{"formula": "Sr3In2O4Te2", "sg": "R-3m", "case": "at 4.5 GPa", "xc": "HSE06+D3(BJ)", "remark": "doubtful: it relaxed to a cell whose proportions differ from the given one's by over 8%", "mean density of states in a window of roughly ±0.4 eV centred on EF [states/eV per atom]": 0.164}